{"compound": "interstitial H in amorphous In-Ga oxide (In:Ga = 3:1)", "system": "mean over sites, Fermi level at the conduction band minimum, against ½H2", "method": "DD-PBE0", "remark": "a learned potential made the glass; not checked against measurements; some of its traps are shallow in r2SCAN, and may ionise in a larger cell", "defect formation energy E^f[X^q] for q = -1 [eV]": 0.68, "ΔEf for q = -1, considering only hydridic H for q = -1 [eV]": 1.23}